{"compound": "TaW5", "space_group": "C2/m, #12", "system": "(1 1 0) face, 12.0-Å-thick slab", "method": "DFT (r2SCAN)", "mean distance to the nearest neighbour [Å]": 2.661, "distance between the film's outermost nuclei [Å]": 10.68, "shortest distance between two atoms [Å]": 2.560}
{"compound": "Mg2PtAl", "space_group": "P63/mmc, #194", "system": "(0001) face, 12.9-Å-thick slab", "method": "DFT (r2SCAN)", "mean distance to the nearest neighbour [Å]": 2.669, "distance between the film's outermost nuclei [Å]": 11.32, "shortest distance between two atoms [Å]": 2.511}
{"compound": "Ag4Cu", "space_group": "P4/mmm, #123", "system": "(1 1 0) face, 8.1-Å-thick slab", "method": "DFT (r2SCAN)", "mean distance to the nearest neighbour [Å]": 2.737, "distance between the film's outermost nuclei [Å]": 6.148, "shortest distance between two atoms [Å]": 2.572}
{"compound": "MgNi2Cu3", "space_group": "R-3m, #166", "system": "(0001) face, 6.3-Å-thick slab", "method": "DFT (r2SCAN)", "mean distance to the nearest neighbour [Å]": 2.469, "distance between the film's outermost nuclei [Å]": 4.791, "shortest distance between two atoms [Å]": 2.444}
{"compound": "Ta2W2VC5", "space_group": "I4/mmm, #139", "system": "(1 1 0) face, 8.7-Å-thick slab", "method": "DFT (r2SCAN)", "mean distance to the nearest neighbour [Å]": 2.083, "distance between the film's outermost nuclei [Å]": 6.749, "shortest distance between two atoms [Å]": 2.008}
{"compound": "TaVMo", "system": "(100) slab, thickness ≈ 8 Å, indices referred to the ordered cell, Nb substituted for the outermost V", "method": "DFT-PBEsol", "mean distance to the nearest neighbour [Å]": 2.593, "height between the outermost atoms [Å]": 6.295, "distance from a replaced site to the nearest atom of the rest of the film [Å]": 2.549}
{"compound": "Pd3AgZn", "space_group": "C2/m, #12", "system": "(0 0 1) face, 7.0-Å-thick slab", "method": "DFT (r2SCAN)", "mean distance to the nearest neighbour [Å]": 2.607, "distance between the film's outermost nuclei [Å]": 6.261, "shortest distance between two atoms [Å]": 2.549}
{"compound": "Ni5SnAs2", "space_group": "Immm, #71", "system": "(0 0 1) face, 11.1-Å-thick slab", "method": "DFT (r2SCAN)", "mean distance to the nearest neighbour [Å]": 2.366, "distance between the film's outermost nuclei [Å]": 10.16, "shortest distance between two atoms [Å]": 2.301}
{"compound": "Al2SbBi", "system": "(110) film, about 9 Å thick, with As for the outermost Bi", "method": "DFT-PBEsol", "mean distance to the nearest neighbour [Å]": 2.575, "height between the outermost atoms [Å]": 7.093, "distance from a replaced site to the nearest atom of the rest of the film [Å]": 2.460}
{"compound": "Ba2PtSi", "space_group": "Amm2", "system": "(010) surface, 10.1 Å film", "method": "DFT (r2SCAN)", "mean distance to the nearest neighbour [Å]": 2.730, "distance between the film's outermost nuclei [Å]": 7.974, "shortest distance between two atoms [Å]": 2.349}
{"compound": "PbZnTe2", "space_group": "R3m, #160", "system": "freestanding sheet, 2 monolayers", "method": "HSE06+D3", "mean distance to the nearest neighbour [Å]": 2.776, "height between the outermost atoms [Å]": 13.80, "mean spacing of the layers [Å]": 8.641}
{"compound": "InAlBP3", "space_group": "Pmn21, #31", "system": "(1 1 0) face, 10.5-Å-thick slab", "method": "hybrid DFT (HSE06)", "mean distance to the nearest neighbour [Å]": 2.203, "distance between the film's outermost nuclei [Å]": 9.991, "shortest distance between two atoms [Å]": 1.903}